crystal; symmetry; functional; result
LiAgHfCl6; P-31c; r2SCAN shifted to the HSE06 gap; "static refractive index n(0) 1.88; high-frequency dielectric constant 3.54; refractive index at a wavelength of 589 nm 1.93; static electronic birefringence 0.005; Δn(589 nm) 0.009; V_d 28"
CrIr4Ga3; P4/mmm; r2SCAN; "shortest Ir–Ga distance 2.61 Å; shortest Cr–Ir distance 2.63 Å"
Ba2BiIn3Pt4; P-4m2; r2SCAN; "barium 5d density of states at the Fermi energy per eV per barium atom 0.31; platinum 5d density of states at the Fermi energy per eV per platinum atom 0.20; indium 5s density of states at the Fermi energy per eV per indium atom 0.084; indium 5p density of states at the Fermi energy per eV per indium atom 0.40; bismuth 6s density of states at the Fermi energy per eV per bismuth atom 0.034; bismuth 6p density of states at the Fermi energy per eV per bismuth atom 0.33"
CsRb2AgF4; Cmcm; r2SCAN; "average partial charge on cesium by Bader partitioning 0.90 e; average partial charge on rubidium by Bader partitioning 0.88 e; average partial charge on silver by Bader partitioning 0.69 e; average partial charge on fluorine by Bader partitioning -0.84 e"
F6FeIn; R-3; r2SCAN+U; "elastic shear modulus 29.0 GPa; E-modulus 61.5 GPa; Poisson's ratio ν 0.06; ρ 4.34 g cm⁻³; hydrostatic bulk modulus 18.0 GPa; universal anisotropy index A^U 4.3"
Ba2S2Se2Sn; P21/m; r2SCAN+rVV10; elastic modulus c46 -2.7 GPa
AgHfPdTi; P4mm; r2SCAN; "shortest Hf–Pd distance 2.76 Å; shortest Ti–Ag distance 2.77 Å"
BaCaAsF; P4/nmm; r2SCAN+rVV10; "fluorine 2p occupation number per atom 5.7; mean energy of the filled fluorine 2p states measured from the valence band edge -4.99 eV"
Pd5GaSb; P4/mmm; r2SCAN; "antimony 5s occupation number per atom 1.5; normalized first moment of the occupied Sb 5s projected density of states about E_F -10.44 eV; antimony 5p occupation number per atom 3.3; normalized first moment of the occupied Sb 5p projected density of states about E_F -4.14 eV"
BiMnO5P; P-1; r2SCAN+U; valence-band separation E_v1 − E_v2 within the VBM spin channel 0.00 eV
Cs3H9Ir2; P63/mmc; HSE06; "computed smallest direct gap 3.60 eV; computed fundamental gap including spin–orbit effects 3.47 eV; computed SOC-corrected minimum direct gap 3.54 eV"
LaMg4Zn2; Cmmm; r2SCAN; "average QTAIM atomic volume of La 26.2 Å3; average QTAIM atomic volume of Mg 14.5 Å3; average QTAIM atomic volume of Zn 37.5 Å3"